With r2SCAN+rVV10, we obtain for the reaction SiH4(g) + Cl* → SiH3* + HCl(g) (exchange with a surface group; the two bonds swap partners) at a surface Si atom on Cl-covered Si(111) (1.15 nm² cell) a length of the new Si-Si bond in the product of 2.37 Å.